Computed values

We ran PET-OMAD-S (machine-learned potential) on a (101) slab of intermetallic CaV2Ga4 (space group I4/mmm) (12.1 Å film) and found that its surface energy γ is 1.5 J/m2.

We ran HSE06 hybrid DFT on a neutral Ga-on-S antisite (site 1 of 2) in Y4GaAsS2 (space group P2/m) (32-atom cell) and found that its DOS near EF (about ±0.4 eV) is 0.316 states/eV per atom.

When scandium nickel silicide (ScNiSi3) (space group Cmmm) is calculated with SevenNet-0 (machine-learned potential), the volume per atom is 15 Å^3/atom.

We ran DFT (PBEsol) on a 2D sheet of Hf2PtS3Se3 and found that its CBM depth below vacuum is 4.7 eV.

When a (11-20) slab of calcia (space group P63/mmc) (9.9 Å film) is calculated with DFT-LDA, the CBM depth below vacuum is 1.7 eV. As measured, CaO (Fm-3m) has an electron affinity of 1 eV.

When a neutral interstitial O atom in C15 ytterbium dialuminide (24-atom cell, Yb-rich) is calculated with HSE06 hybrid DFT (remark: doubtful: it includes the strain energy of another functional's geometry), the E_f is -3.4 eV.

When Cd3Zn2S3Se2 (space group Imm2) is calculated with SG4, the theoretical largest eigenvalue gap in the neighborhood of the Fermi level is 0.882 eV and the theoretical HOMO-LUMO energy gap ΔEHL is 0.882 eV.

When a (100) slab of LaRhAsF (space group P4/nmm) (12.0 Å film) is calculated with r²SCAN+SOC, the surface energy γ is 1.0 J/m2.

When the (100) surface of SrRuIrSi2 (space group I-4m2) (8.3 Å film) is calculated with MACE-MPA-0 (machine-learned potential), the surface energy γ is 1.6 J/m2.

We ran N12 on potassium indium fluoride (KInF3) (space group R-3) and found that its volume per atom is 19 Å^3/atom.

We ran r2SCAN meta-GGA on a (101) slab of intermetallic SrNi4Sn2 (space group I4/mcm) (13.7 Å film) and found that its work function φ is 3.6 eV.

When a neutral Sr vacancy in SrIrNiZn (space group R3m) (32-atom cell) is calculated with r²SCAN+rVV10, the DOS near EF (about ±0.4 eV) is 0.639 states/eV per atom.

When a neutral Ni vacancy in intermetallic Mo3Ni (space group Pm-3n) (32-atom cell) is calculated with HSEsol, the DOS near EF (about ±0.4 eV) is 0.784 states/eV per atom.

When a P dopant on an O site in La2OS2 (space group Ibam) (1 in 6) is calculated with DFT (PBEsol), the theoretical largest eigenvalue gap in the neighborhood of the Fermi level is 0.525 eV and the theoretical HOMO-LUMO energy gap ΔEHL is 0.000 eV.

We ran rVV10 on an Y dopant on a Zr site (site 1 of 3) in Zr3SSe5 (space group P3m1) (1 in 12) (remark: doubtful) and found that its substitution energy E_sub is -0.2 eV.

When a neutral interstitial H atom in Co9B2Ge4 (space group I-42m) (30-atom cell, from the pure elements) is calculated with DFT (PBEsol), the E_f is 0.0 eV.

We ran r²SCAN+SOC on a (100) slab of barium iridium rhodium boride (BaIrRhB2) (space group I-4m2) (3.9 Å film) and found that its work function φ is 4.4 eV.

We ran HSE06 hybrid DFT on intermetallic IrCo4Ni3 (space group P3m1) and found that its theoretical band-gap energy is 0.0 eV.

We ran HSE06 hybrid DFT on intermetallic W5Ag2 (space group C2/m) and found that its DOS near EF (about ±0.2 eV) is 0.399 states/eV per atom.

We ran HSE06 hybrid DFT on the (11-20) surface of Ti3TaC2N2 (space group R-3m) (4.6 Å film) and found that its DOS near EF (about ±0.2 eV) is 0.297 states/eV per atom.

When Zn substituting for Li in ferroelectric LiNbO3 (space group R3c) (1 in 8) is calculated with HSE06 hybrid DFT, the theoretical largest eigenvalue gap in the neighborhood of the Fermi level is 4.296 eV and the theoretical HOMO-LUMO energy gap ΔEHL is 0.000 eV. Measurements on undoped LiNbO3 (R3c) find a band gap of 4.0 eV (approximate value).

We ran r2SCAN meta-GGA on a (100) slab of intermetallic ScGa (space group Cmcm) (4.0 Å film) and found that its surface energy γ is 1.6 J/m2.

When the (001) surface of MgAg8In2 (space group C2/m) (12.6 Å film) is calculated with PET-OMat-S (machine-learned potential), the surface energy γ is 0.7 J/m2.

We ran DFT (PBEsol) on a Gd dopant on a La site in lanthanum iridium gallium silicide (La2Ir4GaSi3) (space group C222) (1 in 6) and found that its DOS near EF (about ±0.4 eV) is 0.550 states/eV per atom, its spin polarisation of the electronic states near the Fermi level is -1.30 %, its total magnetic moment per cell is 7.067 μB and its highest spin magnetic moment among all atomic sites is 6.996 μB.

When a (001) slab of manganese phosphide (Mn3P) (space group Cmcm) (5.2 Å film) is calculated with r2SCAN meta-GGA (remark: not the ground state), the net magnetization is 2.8 μB per atom.

When zirconium vanadium bismuth carbide (Zr12V11BiC4) (space group R3m) is calculated with optB88-vdW, the DOS near EF (about ±0.4 eV) is 1.206 states/eV per atom.

When a neutral Cu-on-Sb antisite in cesium rubidium copper antimonide (Cs4RbCuSb2) (space group R-3m) (32-atom cell) is calculated with r2SCAN meta-GGA, the theoretical largest eigenvalue gap in the neighborhood of the Fermi level is 0.377 eV and the theoretical HOMO-LUMO energy gap ΔEHL is 0.000 eV.

We ran HSE06 hybrid DFT on a (110) slab of strontium bismuth oxide (Sr3Bi2O) (space group Cmcm) (7.5 Å film) (remark: doubtful: it includes the strain energy of another functional's geometry) and found that its surface energy γ is 0.6 J/m2.

When a (100) slab of barium yttrium oxide (BaY2O2) (space group I4/mmm) (7.9 Å film) is calculated with SevenNet-0 (machine-learned potential), the surface energy γ is 0.4 J/m2.

When a neutral native La interstitial in lanthanum iron gallium germanide (La3FeGa3Ge2) (space group P31m) (27-atom cell, from the pure elements) is calculated with HSE06 hybrid DFT (remark: doubtful: it includes the strain energy of another functional's geometry), the E_f is 2.6 eV.

We ran HSE06 hybrid DFT on InGa4AsSb4 (space group R3m) and found that its DOS near EF (about ±0.4 eV) is 0.034 states/eV per atom.

We ran DFT (PBEsol) on a (11-20) slab of Ca2AsI (space group R-3m) (4.3 Å film) and found that its surface energy γ is 0.6 J/m2.